First-principles data

| crystal | symmetry | system | theory | remark | result |
|---|---|---|---|---|---|
| amorphous Al2O3 surface with an OH density of 7.2 nm⁻² | - | reaction [C4H10O3P]* + Mo(CO)6 → [C4H10O3P]Mo(CO)5* + CO at a full inhibitor layer of butylphosphonic acid (bound by BuPO3H2 + OH* → PC4H10O3* + H2O; 5.4 per nm²), 1.11 nm² surface unit cell, gas-phase pressure of 10 Pa | transition-state theory on r²SCAN+rVV10 | not checked against measurements; a higher saddle may lie on the way; from a constrained structure, not a true saddle; one patch of a glass that a learned potential made; the constraint may raise the top; the reference layer relaxed to a lower form; the slab has a lower form; with estimated vibrations | base-10 logarithm of the per-site net rate in s⁻¹ at 150 °C, assuming no competing reactions -23.0; base-10 logarithm of the per-site net rate in s⁻¹ at 250 °C, assuming no competing reactions -18.7; base-10 logarithm of the per-site net rate in s⁻¹ at 350 °C, assuming no competing reactions -15.7 |
| gas-phase electron-impact dissociative ionization e + SnF4 → SnF3⁺ + F + 2e | - | - | B2GP-PLYP-D3(BJ)//ωB97X-D3(BJ) | not checked against measurements | thermochemical onset at 0 K 14.66 eV |
| bare TiN(100) slab | - | reaction [C2H2N3]* + Ru(tmm)(CO)3 → [C2H2N3]Ru(tmm)(CO)2* + CO (Ru(tmm)(CO)3 = tricarbonyl(trimethylenemethane)ruthenium) at a full inhibitor layer of 1,2,4-triazole (bound by triazole → C2H2N3* + ½ H2; 5.6 per nm²), less one molecule per cell,, 1.78 nm² surface unit cell, gas-phase pressure of 10 Pa | transition-state theory on r²SCAN+rVV10 | not checked against measurements; its electronic state is in doubt; with estimated vibrations | base-10 logarithm of the per-site net rate in s⁻¹ at 150 °C, assuming no competing reactions -11.5; base-10 logarithm of the per-site net rate in s⁻¹ at 250 °C, assuming no competing reactions -9.8; base-10 logarithm of the per-site net rate in s⁻¹ at 350 °C, assuming no competing reactions -8.6 |
| Ru/Pt(2 ML)/Ru(0001) with the overlayer pseudomorphic, single adatom | - | - | transition-state theory on r²SCAN+rVV10 | not checked against measurements; the adatom is metastable, as it's lower once it enters or rearranges the surface; the added element's arrangement is assumed | single-path hopping rate in the most favorable direction at 25 °C 3.1e+09 s⁻¹; single-path hopping rate in the most favorable direction at 100 °C 1.2e+10 s⁻¹; single-path hopping rate in the most favorable direction at 250 °C 5.4e+10 s⁻¹ |
| amorphous In-Ga oxide (In:Ga = 1:5) | - | O atom (neighbours Ga at 1.87 Å (which has 4 O), Ga at 1.89 Å (4 O), In at 2.11 Å (5 O); 2.23 Å from the defect) at an O vacancy (charge 0; the missing O was bonded to 3 Ga; nearest metals Ga at 1.5 Å, Ga at 1.6 Å, Ga at 2.3 Å, In at 3.1 Å and Ga at 3.4 Å) | LAK ΔSCF on r²SCAN geometries | not checked against measurements; a learned potential made the glass | O 1s XPS binding energy shift vs. the mean over O atoms in the defect-free film 0.48 eV |
| amorphous 2:1:3 indium-gallium-zinc oxide | - | 90 O atoms, defect-free quenched configuration #1 | r2SCAN | not checked against measurements; a learned potential made the glass | average O 1s binding energy of the 3 atoms bound to 1 In, 2 Ga and 1 Zn relative to that of all O atoms (initial-state approximation) 0.40 eV; average O 1s binding energy of the 7 atoms bound to 1 In, 1 Ga and 1 Zn relative to that of all O atoms (initial-state approximation) -0.11 eV; average O 1s binding energy of the 9 atoms bound to 1 In, 1 Ga and 2 Zn relative to that of all O atoms (initial-state approximation) 0.09 eV; initial-state O 1s BE shift vs. the overall O mean, averaged over the 14 atoms with 1 In and 3 Zn nearest neighbors -0.12 eV |
| gas-phase reaction Ru(EtCp)2 + Si(OH)(NH2)3 → Ru(OSi(NH2)3)(EtCp) + EtCpH | - | second reactant: a molecular model of a silanol on nitride; surface modeled: silicon nitride; EtCpH: 1-ethylcyclopentadiene | transition-state theory with Eckart tunneling on r²SCAN-D4//ωB97X-D3(BJ) | not checked against measurements; another of the model's groups binds in the highest saddle, which may lie too low; part of the path wasn't followed, so the barrier may be higher | log10 k_HPL at 100 °C (k in cm³/molecule/s) -36.8; log10 k_HPL at 200 °C (k in cm³/molecule/s) -32.5; log10 k_HPL at 300 °C (k in cm³/molecule/s) -29.7; log10 k_HPL at 400 °C (k in cm³/molecule/s) -27.7 |
| quartz (SiO2) | P3221 | N_i defect, spin state with total moment 0 μB for defect charge +1 and 1 μB for defect charge 0 | r2SCAN | such barriers missed their lab check, and real ones can be far lower | classical barrier to hole trapping by the defect in charge state 0, from configuration-coordinate curves 0.01 eV; Eb (Marcus), hole capture, q = 0 0.00 eV |
| cyclo[C(C)CHCHCHCH] adsorbed on Ir(111) | - | - | r²SCAN+rVV10//rev-vdW-DF2 | the same calculation in rev-vdW-DF2 missed its lab check | E_f (vs. CH4(g), H2(g)) 6.28 eV |
| silicon-doped wurtzite AlN (6.25% of the cation sites) with 2.08% compensating cation vacancies | - | (0001) film, in-plane biaxial strain -1%, a single quasi-random Al44Si3N48 configuration | r²SCAN+rVV10 | - | mean in-plane Born effective charge of Al (plane normal to c) 2.54 e; average Born effective charge of Al, ∥ c 2.69 e; mean in-plane Born effective charge of Si (plane normal to c) 3.07 e; average Born effective charge of Si, ∥ c 3.16 e; mean in-plane Born effective charge of N (plane normal to c) -2.52 e; average Born effective charge of N, ∥ c -2.66 e |
| cubic Y2O3 | - | (O_i–O_i) defect complex, charge 0, atom: Y with 8 O at 2.22 to 2.46 Å, 2.2 Å from the defect | r²SCAN ΔSCF | such values missed their lab check, which had only other elements | Y 3d XPS chemical shift vs. the equivalent site in the defect-free crystal 0.12 eV; Y 3d core-level binding energy shift relative to the average over Y sites in the perfect crystal 0.09 eV; initial-state component of the yttrium 3d XPS chemical shift, referenced to the same crystallographic site in the defect-free host 0.15 eV; final-state contribution to the Y 3d core-level shift relative to the same site in the perfect crystal -0.03 eV |
| 2H-MoSe2 | - | Si_Se defect | r²SCAN+rVV10 with HSE06 band edges | - | ZPL of the conduction-band-to-defect transition (initial charge state 0) 0.81 eV |
| (Mg, O)-codoped Al0.67Sc0.33N in the layered hexagonal structure (buckling fixed at zero, 4.17% cation and 4.17% anion substitution, respectively) | - | no applied stress, one SQS realization with cell contents Al30Sc16Mg2N46O2 | r2SCAN | not checked against measurements | a-axis lattice parameter 3.437 Å; unit-cell dimension along the c axis 4.310 Å |
| wurtzite AlN | - | (V_N–H_i) defect complex, charge +1, spin 1/2, about C1 symmetry, nucleus: N with 4 Al at 1.86 to 1.89 Å, 1.86 Å from the atom with the most spin, mean of 2 alike | r²SCAN on HSE06 geometries | this charge is never the stable one; in a test radical the isotropic part was over 25% off the all-electron value | ¹⁴N isotropic hyperfine coupling constant 18.6 MHz; dipolar hyperfine coupling T of ¹⁴N (A∥ = A_iso + 2T) 2.43 MHz |
| one V atom on defect-free freestanding single-layer 1T-SnS2 | - | - | rev-vdW-DF2 on r²SCAN+rVV10 geometries | the same calculation in r2SCAN+rVV10 missed its lab check | maximum binding energy over all sites, relative to the free atom (positive = bound) 6.92 eV; ΔETS for atom permeation, referenced to the gas-phase atom -3.14 eV |
| indium zinc oxide (amorphous, 1 In per 1 Zn) | - | O atom (bonded to 3 In and 1 Zn; 2.72 Å from the defect) at an O vacancy holding two H (charge 0; as two H on metals; the missing O was bonded to 4 In; nearest metals In at 2.1 Å, In at 2.1 Å, In at 2.3 Å, In at 2.5 Å and In at 3.5 Å) | HSE06 on r²SCAN geometries | such values missed their lab check; a learned potential made the glass; includes a lasting rearrangement of the glass; the sign means little, as η is near 1 | ¹⁷O QCC (C_Q) 1.72 MHz |